DFT-r2SCAN run on Rb2SiBrI5 in I4mm, (100) slab, 15.8-Å-thick slab finished: calculated band gap = 0.7 eV
DFT-PBE run on NiSbS in P2_13, (001) slab, 8.8-Å-thick slab (remark: doubtful: it includes the strain energy of another functional's geometry) finished: surface energy = 0.5 J/m²